Simulation summary

Calculations on SrPtAuBi₂ in P2₁/m with r2SCAN+rVV10 yield an orbital-resolved DOS at E_F for Sr 4d (eV⁻¹ per Sr atom) of 0.26, an orbital-resolved DOS at E_F for Pt 5d (eV⁻¹ per Pt atom) of 0.38, an orbital-resolved DOS at E_F for Au 5d (eV⁻¹ per Au atom) of 0.077, an orbital-resolved DOS at E_F for Bi 6s (eV⁻¹ per Bi atom) of 0.038 and an orbital-resolved DOS at E_F for Bi 6p (eV⁻¹ per Bi atom) of 0.47.

With r2SCAN+U, we obtain for Ga4Cr2O9 in P-3c1 a largest spin magnetic moment in an atom-centered sphere of 2.42 μB and an E(best non-AM order) − E(best AM order) of -2.9 meV per magnetic atom.

Calculations on RbCaNpBr₆ in P3̄1c with r2SCAN+rVV10 shifted to the HSE06 gap yield a RI at 589 nm (polarization ⊥ c) of 1.72 and a real part of the refractive index for E ∥ c at 589 nm of 1.69.

With r2SCAN+U, we obtain for Ge₂VO₆ in P2₁/c a magnetic moment per atom of 0.11 μ_B/atom.

With r2SCAN+U, we obtain for Sr₂Ti₂O₅ in P4/mmm a magnetic moment per atom of 0.00 μ_B/atom.

With r2SCAN+rVV10, we obtain for C5H4CuN2O4 in P21/c a bulk modulus K of 28 GPa.

Calculations on VW₄Mo₂ in P1̄ with DFT (r2SCAN) yield a C11 of 456 GPa, a C12 of 208 GPa, a C13 of 209 GPa, a C22 of 465 GPa, a C23 of 193 GPa and a C33 of 461 GPa.

Calculations on La₅YBi₆ in C2/m with r2SCAN+rVV10 yield an electric field gradient V_zz at Y of 0.10 ×10²¹ V/m² and a (V_xx − V_yy)/V_zz at the Y site of 0.64.

Calculations on Rb₃Cl₂F in Immm with r2SCAN+rVV10 yield an energy separation between the two highest valence bands of 0.00 eV.

Calculations on SrBi₃O₄Cl₃ in I4mm with r2SCAN+rVV10 yield an energy separation between the two highest valence bands of 0.72 eV.

With DFT (r2SCAN), we obtain for HfCo6Al5 in Cmmm a bulk modulus K of 172 GPa.

Calculations on Sc₂Ge in P4/nmm with DFT (r2SCAN) yield a L* (CIELAB colour) of 77, a CIELAB a* of -1, a b* of 2 and a chroma C* of 2.

Calculations on Zr₂AlSi₂ in Immm with DFT (r2SCAN) yield a L* (CIELAB colour) of 77, a CIELAB a* of 1, a b* of 1 and a chroma C* of 2.

Calculations on Cs₂CuCdCl₆ in I4/mmm with r2SCAN+U+rVV10 yield an average volume per atom of 26.8 Å^3/atom.

Calculations on Ag₂CoV₂S₆ in C2/m with DFT (r2SCAN) yield a Pugh's ductility index (B/G) of 3.13, a longitudinal elastic wave velocity (v_l) of 4.44 km s⁻¹, a v_t of 2.10 km s⁻¹, a Debye-averaged speed of sound of 2.37 km s⁻¹, a characteristic Debye temperature Θ of 262 K and a κ_min of 0.67 W m-1 K-1.

With r2SCAN+rVV10, we obtain for C₂₀H₁₄O₁₀Zn in P1̄ a H–O nearest-neighbor distance of 0.99 angstrom, a H–C nearest-neighbor distance of 1.08 angstrom, a C–O nearest-neighbor distance of 1.23 angstrom, a C–C nearest-neighbor distance of 1.36 angstrom and a Zn–O nearest-neighbor distance of 2.01 angstrom.

With DFT (r2SCAN), we obtain for ZrVGe in P4/nmm a 4p orbital population per Ge atom (occupied states) of 3.2 and a germanium 4p band centre (filled states only, Fermi level at zero) of -3.03 eV.

With DFT (r2SCAN), we obtain for BiCoSe in Pmn2₁ a magnetic moment per atom of 0.00 μ_B/atom.

With DFT (r2SCAN), we obtain for Ag3AuIn2 in Cmmm an interband contribution to ε_2 at 3 eV of 4.8 and an interband contribution to ε_2 at 5 eV of 3.3.

With r2SCAN+rVV10, we obtain for NaPuSnBr₆ in P3̄1c an electron effective mass in the ab plane of 18 m_e and an electron effective mass m_e* along the c direction of 24 m_e.

With DFT (r2SCAN), we obtain for Ti₃Rh₂Si₃ in Cmcm an interband contribution to ε_2 at 0.5 eV of 51, an interband contribution to ε_2 at 0.75 eV of 31, an interband contribution to ε_2 at 1 eV of 26, an interband contribution to ε_2 at 1.25 eV of 28, an interband contribution to ε_2 at 1.5 eV of 27 and an interband contribution to ε_2 at 2 eV of 23.

Calculations on AuIn₂Se in Cmc2₁ with r2SCAN+rVV10 yield an optical absorption per unit volume of a small spherical particle in water between 400 and 700 nm of 17 μm²/μm³ and an optical absorption per unit volume of a small spherical particle in water between 700 and 1350 nm of 5.6 μm²/μm³.

Calculations on Na₂Sc₂TeS₆ in C2/m with DFT (r2SCAN) yield a Sc–S nearest-neighbor distance of 2.59 angstrom, a Te–S nearest-neighbor distance of 2.64 angstrom and a Na–S nearest-neighbor distance of 2.88 angstrom.

Calculations on Rb₅Au₃O₂ in Pbam with r2SCAN+rVV10 yield a calculated derivative of the smallest direct gap with respect to ln V of -0.46 eV and a bulk modulus −V(∂P/∂V) of 24.8 GPa.